Calculated properties

Task: estimate the DFT-r2SCAN result for L12 YAl3 (wavelength: 555, thickness: 10).
Answer: b* -3, C* (CIE L*C*h) 4, integrated solar absorptance A_sol of an optically flat surface 39 %, daylight transmittance at a film thickness of 10 nm 11 %, hyperbolic bandwidth 0.00 eV and polarised reflectance contrast ΔR at 555 nm 0 points